Crystal  Space group  System  Method  Remark  Result
La6GeTe5  C2/m, #12  Cl on the Te site (Cl_Te) (site 3 of 3), 1 in every 15 substituted  r2SCAN+SOC  -  DOS near E_F (about ±0.4 eV) 0.564 states/eV per atom
Sr3CaIrO6  R-3c, #167  F on the O site (F_O), 1 in every 24 substituted  HSE06  doubtful: it includes the strain energy of another functional's geometry  substitutional energy -1.41 eV
Ce2Co3IrB4C2  C222, #21  -  MACE-MPA-0 (machine-learned potential)  -  isotropic shear modulus μ (Hill approximation) 71.91 GPa; modulus of elasticity (Hill average) 191.0 GPa; maximum phonon frequency at Γ (simulation cell) 1010 cm⁻¹; mixing enthalpy with respect to I4/mmm CeIr2B2C and I4/mmm CeCo2B2C -9.850 meV/atom; Poisson's ratio (Voigt–Reuss–Hill average) 0.328; polycrystalline longitudinal sound velocity 5.667 km/s
Sr2LaInTe4  P2/m  neutral Sr vacancy (site 2 of 2), 32-atom cell, from the pure elements  PBEsol  -  defect formation enthalpy ΔH_f 3.73 eV
(11-20)-oriented LaAg2Zn surface  R-3m, #166  9.1 Å slab  PBEsol  -  electron work function 3.74 eV
(010)-oriented Ag2AuGaF6 surface  C2/m, #12  4.3 Å slab  PBEsol  -  E_surf 0.28 J/m2
MnNi4Ge  C2/m  (100) surface, 11.2 Å film  PBEsol  -  electron work function 4.60 eV
(10-10)-oriented Mn2Ge surface  P63/mmc, #194  7.1 Å slab  r²SCAN  -  DOS near E_F (about ±0.2 eV) 0.658 states/eV per atom; spin polarization near the Fermi level -30.13 %; maximum atom-resolved spin moment 3.924 Bohr magnetons